Computed values

Crystal; Space group; Method; Largest unscreened (instantaneous) local moment along one axis within DMFT [μ_B]; Largest screened local moment along one axis from paramagnetic DMFT [μ_B]; DMFT band gap in the paramagnetic phase [eV]
tetragonal Cs3FeBr5; I4/mcm, no. 140; PBEsol+DMFT at 600 K, paramagnetic; 3.88; 3.9; 3.0
hexagonal KCrO2; P6_3/mmc, no. 194; PBEsol+DMFT at 600 K, paramagnetic; 3.08; 2.9; 2.8